{"compound": "one adsorbed copper atom on a dimerized Si(100)-(2×1) surface whose dimer atoms each carry a single hydrogen atom", "method": "r²SCAN+rVV10", "remark": "this method missed its lab check on metal adatoms; one such structure, met by chance", "E_ads relative to the isolated atom, incorporated or surface-restructured configuration [eV]": -2.237}
{"compound": "gas-phase ion-pair formation e⁻ + TaMe2 → TaMe⁺ + CH3⁻ + e⁻", "method": "r²SCAN-D4//ωB97X-D3(BJ)", "remark": "not checked against measurements", "thermodynamic energy threshold E_thr at 0 K [eV]": 9.94}